First-principles data

1. Pca2₁ ZrO2 with 6.25% Lu on cation sites, compensated by vacancies on 1.56% of O sites, unstressed, disorder represented by a single Zr30Lu2O63 quasirandom cell: r2SCAN+rVV10 crystallographic density 6.224 g/cm³, effective polar phonon frequency 301 cm⁻¹
2. tetragonal ZrO2 in P42/nmc with non-compensating O vacancies at 3.12% of the O sites, Zr32O62 cell, energetically most favorable orientation of this phase when held to the polar phase's (111) plane at -2% equibiaxial strain: r2SCAN+rVV10 crystallographic density 6.084 g/cm³, effective polar phonon frequency 252 cm⁻¹
3. lanthanum and niobium co-doped ZrO2, monoclinic P21/c polymorph, 6.25% and 6.25% of cation sites respectively, unstressed, disorder represented by a single Zr28La2Nb2O64 quasirandom cell: r2SCAN+rVV10 crystallographic density 5.904 g/cm³, effective polar phonon frequency 329 cm⁻¹
4. Ta50C25N25 in the amorphous state, non-spin-polarized: RPBE on rescaled r2SCAN cells (remark: not checked against measurements; a learned potential made the glass) mass-to-volume ratio 12.90 g/cm³
5. polar orthorhombic (Pca21) ZrO2 with Ge on 6.25% of the cation sites, (001) epitaxial film, +1% biaxial strain, alloy modeled by one Zr30Ge2O64 SQS: r2SCAN+rVV10 crystallographic density 5.906 g/cm³, effective polar phonon frequency 281 cm⁻¹
6. solid Al3(NMe2)3H6, molecular crystal, space group P21/c, 4 formula units per primitive cell: rev-vdW-DF2 dens. 1.041 g/cm³, lattice parameter along the unique axis 8.624 Å, lowest zone-center optical phonon frequency 24 cm⁻¹
7. monoclinic (P21/c) ZrO2 with Ca on 3.12% of the cation sites and compensating vacancies on 1.56% of the O sites, clamped to the polar phase's (001) plane at -1% biaxial strain, in its own lowest orientation, one quasi-random Zr31CaO63 cell: r2SCAN+rVV10 crystallographic density 5.822 g/cm³, effective polar phonon frequency 357 cm⁻¹
8. wurtzite AlN with Be on 8.33% of the cation sites and O on 8.33% of the anion sites, stress-free, one quasi-random Al44Be4N44O4 cell: r2SCAN+rVV10 crystallographic density 3.231 g/cm³, effective frequency of polar phonons polarized perpendicular to c 657 cm⁻¹, effective polar optical phonon frequency parallel to the c axis 614 cm⁻¹
9. solid Ta(C19H33N3)(NMe2)3 (C19H33N3 has SMILES C1CCC(N=C([N-]C2CCCCC2)[N-]C2CCCCC2)CC1), crystal of discrete molecules packed in P-1, 2 f.u. in the primitive cell: rev-vdW-DF2 dens. 1.493 g/cm³
10. polar orthorhombic (Pca21) Hf0.5Zr0.5O2 with Ce on 6.25% of the cation sites, unstressed, disorder represented by a single Hf15Zr15Ce2O64 quasirandom cell: r2SCAN+rVV10 crystallographic density 8.169 g/cm³, effective polar phonon frequency 301 cm⁻¹
11. ZrO2:Gd,Ge (P21/c monoclinic), Gd on 12.5% and Ge on 6.25% of cation sites, compensating vacancies on 3.12% of O sites, unstressed, disorder represented by a single Zr26Gd4Ge2O62 quasirandom cell: r2SCAN+rVV10 crystallographic density 6.016 g/cm³, effective polar phonon frequency 333 cm⁻¹
12. wz-ZnO with a cation-site Mg concentration of 33.3%, (0001) epitaxial film, -3% biaxial strain, alloy modeled by one Zn32Mg16O48 SQS: r2SCAN+rVV10 crystallographic density 4.948 g/cm³, effective frequency of polar phonons polarized perpendicular to c 459 cm⁻¹, effective polar optical phonon frequency parallel to the c axis 453 cm⁻¹
13. strontium-doped Hf0.5Zr0.5O2, monoclinic P21/c polymorph, 6.25% cation-site substitution, 3.12% of O sites vacant as compensation, εxx = εyy = 0% referred to the polar phase's (001) plane, this phase's own lowest-energy orientation, one SQS realization, Hf15Zr15Sr2O62: r2SCAN+rVV10 crystallographic density 7.773 g/cm³, effective polar phonon frequency 337 cm⁻¹
14. solid Zr(C8H8F3)2Cl2 (C8H8F3 has SMILES FC(F)(F)CC[c-]1cccc1), molecular crystal, space group C2/c, 2 formula units per primitive cell: rev-vdW-DF2 dens. 1.833 g/cm³, lattice parameter along the unique axis 6.586 Å
15. Pca2₁ ZrO2 with 9.38% Ca on cation sites, compensated by vacancies on 4.69% of O sites, unstressed, disorder represented by a single Zr29Ca3O61 quasirandom cell: r2SCAN+rVV10 (remark: the polar phase is strongly distorted) crystallographic density 5.667 g/cm³, effective polar phonon frequency 276 cm⁻¹
16. cubic Al2Ca (Fd-3m, #227), Al randomly substituted for Ca, concentration 18% on the calcium sublattice, 5.9 per 100 sites overall: DFT (PBEsol) volumetric mass density 2.50 g/cm³, (V − V_perfect)/V_perfect at equal number of lattice sites (uncertainty ≥ 0.5 pp) -2.7 %
17. t-phase (P42/nmc) Hf0.5Zr0.5O2 with Ge dopants on 6.25% of cation sites and non-charge-compensating vacancies on 3.12% of O sites, unstressed, disorder represented by a single Hf15Zr15Ge2O62 quasirandom cell: r2SCAN+rVV10 crystallographic density 8.090 g/cm³
18. wz-Al0.75Sc0.25N with a cation-site B concentration of 8.33%, (0001) epitaxial film, -1% biaxial strain, alloy modeled by one Al32Sc12B4N48 SQS: r2SCAN+rVV10 crystallographic density 3.357 g/cm³, effective frequency of polar phonons polarized perpendicular to c 609 cm⁻¹, effective polar optical phonon frequency parallel to the c axis 553 cm⁻¹
19. amorphous Cu50Zr50: r2SCAN meta-GGA (remark: not checked against measurements; a learned potential made the glass) density 7.39 g/cm³, rough bulk modulus 120 GPa
20. tetragonal (P42/nmc) Hf0.5Zr0.5O2 with Ce on 6.25% of the cation sites, clamped to the polar phase's (111) plane at -2% biaxial strain, in its own lowest orientation, one quasi-random Hf15Zr15Ce2O64 cell: r2SCAN+rVV10 (remark: the tetragonal cell is distorted, and is tetragonal only on average) crystallographic density 8.007 g/cm³, effective polar phonon frequency 277 cm⁻¹
21. Mg-Ti co-doped wurtzite AlN with 8.33% Mg and 8.33% Ti on the cation sites, (0001) epitaxial film, -3% biaxial strain, alloy modeled by one Al40Mg4Ti4N48 SQS: r2SCAN+rVV10 crystallographic density 3.443 g/cm³, effective frequency of polar phonons polarized perpendicular to c 691 cm⁻¹, effective polar optical phonon frequency parallel to the c axis 618 cm⁻¹
22. titanium-doped tetragonal-phase Hf0.5Zr0.5O2 (P42/nmc), doping level 6.25% of cation sites, εxx = εyy = -2% referred to the polar phase's (111) plane, this phase's own lowest-energy orientation, one SQS realization, Hf15Zr15Ti2O64: r2SCAN+rVV10 (remark: the tetragonal cell is distorted, and is tetragonal only on average) crystallographic density 7.945 g/cm³, effective polar phonon frequency 288 cm⁻¹
23. scandium-doped ZrO2, monoclinic P21/c polymorph, 18.8% cation-site substitution, 4.69% of O sites vacant as compensation, unstressed, disorder represented by a single Zr26Sc6O61 quasirandom cell: r2SCAN+rVV10 crystallographic density 5.383 g/cm³, effective polar phonon frequency 351 cm⁻¹
24. yttrium-doped ZrO2, monoclinic P21/c polymorph, 6.25% cation-site substitution, 1.56% of O sites vacant as compensation, unstressed, disorder represented by a single Zr30Y2O63 quasirandom cell: r2SCAN+rVV10 crystallographic density 5.730 g/cm³, effective polar phonon frequency 346 cm⁻¹
25. solid Zn(bipy)(acac)2, molecular solid, space group P212121, 4 formula units in the primitive cell: rev-vdW-DF2 dens. 1.467 g/cm³, shortest lattice parameter 8.029 Å, middle lattice constant 15.295 Å, largest lattice constant 15.474 Å
26. tetragonal HfO2:In,Nb (P42/nmc, 3.12% In and 3.12% Nb relative to all cations), unstressed, disorder represented by a single Hf30InNbO64 quasirandom cell: r2SCAN+rVV10 crystallographic density 10.338 g/cm³, effective polar phonon frequency 140 cm⁻¹
27. solid Ta(C8H5F3NO)(OiPr)4 (C8H5F3NO has SMILES [O-]C(=Cc1ccccn1)C(F)(F)F), molecular crystal, space group P21/c, Z = 4 in the primitive cell, hypothetical structure based on the Nb analogue: rev-vdW-DF2 dens. 1.672 g/cm³, lattice parameter along the unique axis 18.983 Å
28. hexagonal NbSi2 (P6222, #180), randomly distributed O interstitials, 12.2 for every 100 atomic sites of the perfect crystal: DFT (PBEsol) volumetric mass density 5.48 g/cm³, (V − V_perfect)/V_perfect at equal number of lattice sites (uncertainty ≥ 0.5 pp) 8.4 %
29. orthorhombic ZrSi (Cmcm, #63), Si randomly substituted for Zr, concentration 12% on the zirconium sublattice, 6.2 per 100 sites overall: DFT (PBEsol) (remark: many defects may have changed form on relaxing; not fully relaxed) volumetric mass density 5.37 g/cm³, (V − V_perfect)/V_perfect at equal number of lattice sites (uncertainty ≥ 0.5 pp) -0.2 %
30. wurtzite Al0.67Sc0.33N with Ti on 6.25% of the cation sites and compensating vacancies on 2.08% of the cation sites, stress-free, one quasi-random Al28Sc16Ti3N48 cell: r2SCAN+rVV10 crystallographic density 3.445 g/cm³, effective frequency of polar phonons polarized perpendicular to c 606 cm⁻¹, effective polar optical phonon frequency parallel to the c axis 412 cm⁻¹
31. ZrO2 in the polar orthorhombic Pca2_1 phase, (111) epitaxial film, in-plane biaxial strain -1%: r2SCAN+rVV10 crystallographic density 6.108 g/cm³, effective polar phonon frequency 315 cm⁻¹
32. ZrO2:Al,Sc (P21/c monoclinic), Al on 6.25% and Sc on 6.25% of cation sites, compensating vacancies on 3.12% of O sites, unstressed, disorder represented by a single Zr28Al2Sc2O62 quasirandom cell: r2SCAN+rVV10 crystallographic density 5.532 g/cm³, effective polar phonon frequency 339 cm⁻¹